Q: What does r2SCAN+rVV10 with HSE06 band edges give for Cl on F's site in C16H8F4N2S2 [P21/c] (site 4e at 0.17 0.05 0.11, in equilibrium with the phases into which the crystal would decompose)?
A: The formation energy in the 0 charge state with the Fermi level at the valence band maximum is 0.26 eV.

Task: estimate the DFT-r2SCAN result for a (100)-oriented Y2NiCu surface [#38] (outermost layer YNi, subsurface YCu).
Answer: work function 3.22 eV

Q: What does DFT-r2SCAN give for As on Si's site next to interstitial Ni in diamond cubic Si [Fd-3m]?
A: The E_bind (> 0 is attractive) for (As_Si-Ni_i) (q = +1) from As_Si (q = +1) + Ni_i (q = 0) is -0.15 eV.

Task: estimate the DFT-HSE06 result for F_Se in Mg3Te2Se [#9].
Answer: (+/0) level relative to the valence band maximum 2.48 eV, (+/0) level's depth below the conduction band minimum 0.73 eV, (0/-) level relative to the valence band maximum 2.49 eV and (0/-) level's depth below the conduction band minimum 0.72 eV

Q: What does r2SCAN with HSE06 band edges give for S_Al in Ag2Al2SeS3 [#5]?
A: The (2-/3-) level relative to the valence band maximum is 2.44 eV and the (2-/3-) level's depth below the conduction band minimum is 0.48 eV.

Q: What does DFT-r2SCAN give for a (100)-oriented α-manganese monoselenide surface (outermost layer MnSe, subsurface MnSe, from the bulk band edges)?
A: The ionization potential (IP) is 4.80 eV.

Task: estimate the DFT-HSE06 result for a (100)-oriented In4AsP3 surface [#38] (outermost layer In2P2, subsurface In2AsP, from the bulk band edges).
Answer: ionization potential (IP) 5.45 eV

Q: What does r2SCAN with HSE06 band edges give for P_N in beta-trisilicon tetranitride [#176] (Wyck. 6h, x/a = 0.33, y/b = 0.3, z/c = 0.25, allowed chemical potentials that minimize the defect's E_f) (remark: further charges may be stable)?
A: The ΔHf (EF = E_VBM + Eg/2) is 3.09 eV.

Task: estimate the RPA+ on HSE06's orbitals result for Cu_i migration in ordered ferroelectric hafnium zirconate (q = +1) (remark: this method missed its lab check).
Answer: ΔEm ([1 0 0] direction) 1.15 eV

Q: What does r2SCAN+U give for CoMn4O8 [#12]?
A: The Co local moment is 0.07 μ_B.

Q: What does DFT-r2SCAN give for a (10-11)-oriented In6MoO12 surface [#148] (outermost layer InO2, subsurface In, from the bulk band edges)?
A: The ionization potential (IP) is 7.13 eV.

Task: estimate the DFT-r2SCAN result for a (111)-oriented NdRh3C surface [#221] (outermost layer a half-occupied layer of C, subsurface NdRh3).
Answer: direction-averaged surface stress (tensile positive) 2.1 N/m

Task: estimate the DFT-HSE06 result for the v_F–Na_Ca pair in fluorite calcium difluoride.
Answer: (+/0) level relative to the valence band maximum 0.73 eV, (+/0) level's depth below the conduction band minimum 8.73 eV, (0/-) level relative to the valence band maximum 8.32 eV, (0/-) level's depth below the conduction band minimum 1.13 eV, (-/2-) level relative to the valence band maximum 9.25 eV and (-/2-) level's depth below the conduction band minimum 0.20 eV

Q: What does DFT-HSE06 give for v_As in Al4Sb3As [#215] (remark: further charges may be stable)?
A: The (3+/+) level relative to the valence band maximum is 0.24 eV, the (3+/+) level's depth below the conduction band minimum is 1.20 eV, the (+/-) level relative to the valence band maximum is 0.86 eV and the (+/-) level's depth below the conduction band minimum is 0.58 eV.

Q: What does r2SCAN with HSE06 band edges give for S_O in A-type dysprosium sesquioxide (1a site, fractional coordinates 0, 0, 0, growth limit where the defect forms most readily) (remark: further charges may be stable)?
A: The formation energy in the 0 charge state with the Fermi level at the valence band maximum is 1.37 eV.

Task: estimate the DFT-r2SCAN result for a (131)-oriented HoNiSi2 surface [#63] (outermost layer Ni, subsurface Si).
Answer: work function 4.10 eV